DFT results

At the PBEsol level, LaSc2Si4 (space group Immm) (-1% biaxial strain in the (001) plane) shows a density of states N(E) averaged over approximately EF ± 0.2 eV of 0.429 states/eV per atom, an energy relative to the unstrained structure of 2.869 meV atom⁻¹ and a mean biaxial stress (tension positive) of -2.390 GPa.
At the r²SCAN level, In5 Ni2 Zr1 (space group I4/mmm) shows a density of states N(E) averaged over approximately EF ± 0.2 eV of 0.354 states/eV per atom.
According to HSE06, Ni1 Pd1 Sr2 (space group P63/mmc) has a density of states N(E) averaged over approximately EF ± 0.2 eV of 0.416 states/eV per atom, a spin polarization P close to the Fermi level of -8.87 % and a largest single-site spin moment (m_max) of 0.510 μ_B.
At the r²SCAN level, Mn4 Ni1 Ta5 (space group P4/mmm) (P = 16 GPa) shows a density of states N(E) averaged over approximately EF ± 0.2 eV of 0.535 states/eV per atom.
At the PBEsol+SOC level, Al1 Ta1 Ti2 (space group P4/mmm) shows a density of states N(E) averaged over approximately EF ± 0.2 eV of 1.059 states/eV per atom.
At the HSEsol+SOC level, Ge1 Mo3 Nb3 Pb1 (space group R3) ([0001] axis strained uniaxially by +2%) shows a density of states N(E) averaged over approximately EF ± 0.2 eV of 0.337 states/eV per atom.
At the HSE06 level, Mg3Y4Co2 (space group P2/m) (+1.5% uniaxial strain along [100], other dimensions held) shows a density of states N(E) averaged over approximately EF ± 0.2 eV of 0.560 states/eV per atom.
At the r²SCAN level, Fe1 Ni1 Pd1 (space group I4mm) shows a density of states N(E) averaged over approximately EF ± 0.2 eV of 0.693 states/eV per atom, a mean carrier speed at the Fermi energy of 4.332 10⁵ m/s, a spin polarization P close to the Fermi level of -57.47 %, a polycrystalline shear modulus in the Voigt-Reuss-Hill approximation of 65.72 GPa, an aggregate Young's modulus Y (VRH) of 176.6 GPa and a largest single-site spin moment (m_max) of 3.187 μ_B.
At the HSE06 level, L12 titanium trialuminide shows a density of states N(E) averaged over approximately EF ± 0.2 eV of 0.459 states/eV per atom and a mean carrier speed at the Fermi energy of 6.253 10⁵ m/s.
At the PBEsol level, Al3 Ga1 La2 Ni4 (space group P-4m2) shows a density of states N(E) averaged over approximately EF ± 0.2 eV of 0.797 states/eV per atom.
At the optB88-vdW level, As2 Hf1 Sb2 Zr3 (space group P3m1) (remark: doubtful) shows a density of states N(E) averaged over approximately EF ± 0.2 eV of 0.265 states/eV per atom.
At the WC level, Pt3 Te2 (space group R32) shows a density of states N(E) averaged over approximately EF ± 0.2 eV of 0.333 states/eV per atom.